Simulation summary

SiO2-B2O3-Al2O3 glass (26.5 mol% B2O3 and 6 mol% Al2O3, balance SiO2) / r2SCAN with HSE06's shift (remark: a learned potential made the glass) / calculated E_g (Tauc): 7.69 eV / refractive index at 633 nm: 1.477
Y2O3-ZrO2 glass (49.3 mol% Y2O3, balance ZrO2) / r2SCAN with HSE06's shift (remark: a learned potential made the glass) / calculated E_g (Tauc): 5.34 eV / refractive index at 633 nm: 2.050
Sb22Si45Te33 glass / r2SCAN with HSE06's shift (remark: a learned potential made the glass; this method failed a lab check: Tauc gap, between like materials) / calculated E_g (Tauc): 0.594 eV
As9Sb36Se55 glass / r2SCAN with HSE06's shift (remark: a learned potential made the glass; this method failed a lab check: Tauc gap, between like materials) / calculated E_g (Tauc): 1.22 eV
S11Sb60Te29 glass / r2SCAN with HSE06's shift (remark: a learned potential made the glass; this method failed a lab check: Tauc gap, between like materials) / calculated E_g (Tauc): 0.489 eV
Al2O3-SnO2-In2O3 glass (29.9 mol% Al2O3 and 19.4 mol% In2O3, balance SnO2) / r2SCAN with HSE06's shift (remark: a learned potential made the glass) / calculated E_g (Tauc): 2.96 eV / refractive index at 633 nm: 1.931
Ag6Ge11Se43Te40 glass / r2SCAN with HSE06's shift (remark: a learned potential made the glass; this method failed a lab check: Tauc gap, between like materials) / calculated E_g (Tauc): 0.775 eV
SiO2-B2O3-ZrO2 glass (17.6 mol% B2O3 and 10.6 mol% ZrO2, balance SiO2) / r2SCAN with HSE06's shift (remark: a learned potential made the glass) / calculated E_g (Tauc): 6.71 eV / refractive index at 633 nm: 1.509
SrO-Al2O3-HfO2 glass (22.9 mol% HfO2 and 20.5 mol% Al2O3, balance SrO) / r2SCAN with HSE06's shift (remark: a learned potential made the glass) / calculated E_g (Tauc): 5.09 eV / refractive index at 633 nm: 1.790
HfO2-ZrO2-Al2O3-SiO2 glass (33.3 mol% ZrO2, 12.9 mol% SiO2 and 7.5 mol% Al2O3, balance HfO2) / r2SCAN with HSE06's shift (remark: a learned potential made the glass) / calculated E_g (Tauc): 5.40 eV / refractive index at 633 nm: 2.013
amorphous Si78Al22 oxynitride with 12% N / r2SCAN with HSE06's shift (remark: a learned potential made the glass) / calculated E_g (Tauc): 5.91 eV / refractive index at 633 nm: 1.572
Hf0.84Mg0.16OxNy glass (N/(N+O) = 0.21) / r2SCAN with HSE06's shift (remark: a learned potential made the glass) / calculated E_g (Tauc): 3.93 eV / refractive index at 633 nm: 2.194
Y0.67Hf0.25Si0.08OxNy glass (N/(N+O) = 0.12) / r2SCAN with HSE06's shift (remark: a learned potential made the glass) / calculated E_g (Tauc): 4.24 eV / refractive index at 633 nm: 2.044
Al2O3/Nb2O5-doped HfO2 glass (12.1 mol% Al2O3 and 3.5 mol% Nb2O5) / r2SCAN with HSE06's shift (remark: a learned potential made the glass) / calculated E_g (Tauc): 4.65 eV / refractive index at 633 nm: 2.056
SnO2-Ga2O3-WO3 glass (24.2 mol% Ga2O3 and 9.9 mol% WO3, balance SnO2) / r2SCAN with HSE06's shift (remark: a learned potential made the glass) / calculated E_g (Tauc): 3.03 eV / refractive index at 633 nm: 2.013
Si0.59Sr0.24B0.17OxNy glass (N/(N+O) = 0.54) / r2SCAN with HSE06's shift (remark: a learned potential made the glass) / calculated E_g (Tauc): 4.85 eV / refractive index at 633 nm: 1.792